Calculated properties

Q: What does transition-state theory on rev-vdW-DF2//r²SCAN+rVV10 (no better than guessing on published processes) give for the initial uptake of bis(cyclopentadienyl)dihydridomolybdenum after the inhibitor acetylacetone (enol) (100 Pa; a full layer wherever it stays) on bare Mo(110) versus amorphous SiO2 with 4.1 OH per nm² (precursor at 10 Pa) (remark: this method missed its lab check on sticking probabilities; first steps on ideal surfaces, not a film's selectivity; one patch of a glass that a learned potential made; the slab has a lower form; this approach missed its lab check on selectivity; uptake on Mo(110) may be too high; uptake on SiO2 may be too high)?
A: The base-10 logarithm of the uptake rate on Mo(110) relative to SiO₂ at 350 °C is -23.8.

Q: What does r²SCAN+rVV10 give for vacancy-compensated Mg-doped Pca2₁ ZrO₂, Mg on 3.12% of cation sites and vacancies on 1.56% of O sites (stress-free, Zr₃₁MgO₆₃ SQS supercell, one configuration)?
A: The average AIM (Bader) charge of Mg is 1.77 e, the average AIM (Bader) charge of Zr is 2.69 e and the average AIM (Bader) charge of O is -1.35 e.

Task: estimate the ωB97M-V//r²SCAN+rVV10 result for the reaction O-H* + MoO2Br2 → O-MoO2Br* + HBr at a full inhibitor layer of acetic acid (bound by AcOH + OH* → C2H3O2* + H2O; 3.4 per nm²), less one molecule per cell, on amorphous SiO2 with 4.1 OH per nm² (1.45 nm² cell) (remark: not checked against measurements; one patch of a glass that a learned potential made; the slab has a lower form).
Answer: transition-state energy relative to the separated reactants 0.13 eV, ETS − EIS, with the adsorbed state as initial state (IS) 1.02 eV, shift of the transition-state energy by the inhibitor, inhibited less uninhibited surface, each at its best site 0.12 eV, reaction energy from the separated reactants to the adsorbed products -0.30 eV and E(separated products) − E(separated reactants) 0.05 eV

Q: What does harmonic transition-state theory on r²SCAN+rVV10//rev-vdW-DF2 give for the reaction Ru(CO)2* → Ru(CO)* + CO* on Ru(0001) precovered with 7.9 CO per nm² (1.02 nm² cell) (remark: the same calculation in rev-vdW-DF2 missed its lab check on clean surfaces' barriers; an adsorbed state may be short-lived; the barrier may be too high, as the path starts above the reactants' lowest state)?
A: The log10 of the forward rate coefficient in s⁻¹ at 200 °C is 3.1, the log10 of the forward rate coefficient in s⁻¹ at 300 °C is 4.8, the log10 of the forward rate coefficient in s⁻¹ at 400 °C is 6.0 and the common logarithm of the rate constant of the back reaction in s⁻¹ per site, at 300 °C and unit coverages is 6.4.

Q: What does r²SCAN give for an O atom (bonded to 2 In and 1 Ga; 1.43 Å from the defect) at interstitial H (charge +1; as a hydroxyl; nearest metals Ga at 2.3 Å, In at 2.7 Å, In at 2.8 Å, Ga at 2.8 Å and In at 3.0 Å) in InGaZnO₄ with an amorphous structure (remark: not checked against measurements; a learned potential made the glass; without the cell's charged background, about 0.2 eV higher per unit of positive charge; with the core hole its sign may differ)?
A: The initial-state contribution to the O 1s binding energy shift from the average over O atoms in the defect-free film is 0.32 eV and the initial-state O 1s core-level binding energy shift relative to the same atom in the defect-free structure is 0.52 eV.

Task: estimate the GGA-PBEsol result for antipolar orthorhombic (Pbca) Hf0.5Zr0.5O2 with Sc on 6.25% of the cation sites, compensating vacancies on 1.56% of the O sites and uncompensated vacancies on 1.56% of the O sites (stress-free, one quasi-random Hf15Zr15Sc2O62 cell) (remark: not checked against measurements).
Answer: pseudocubic short-axis length 5.008 Å, pseudocubic lattice parameter bpc, with apc ≤ bpc ≤ cpc 5.057 Å and maximum pseudocubic lattice parameter 5.223 Å

Q: What does ωB97X-D3(BJ) give for gaseous Rh(allyl)3⁻ (doublet, rearranged, anion of: tris(allyl)rhodium)?
A: The ZPE is 5.689 eV.

Q: What does LAK with a full core hole on r²SCAN geometries give for an O atom (neighbours Zn at 1.98 Å (which has 4 O), Zn at 2.00 Å (4 O), Zn at 2.06 Å (4 O), In at 2.17 Å (5 O); 2.73 Å from the defect) at an O vacancy (charge 0; the missing O was bonded to 3 In; nearest metals In at 1.8 Å, In at 1.9 Å, In at 2.7 Å, Zn at 3.0 Å and Zn at 3.3 Å) in amorphous ternary oxide containing indium and zinc in a mole ratio of 1 to 1 (remark: such values missed their lab check; a learned potential made the glass)?
A: The E_onset(with defect) − E_onset(without defect) for the same atom's O K-edge absorption is -0.21 eV and the O K-edge XAS centroid shift vs. the same atom in the defect-free structure is -0.10 eV.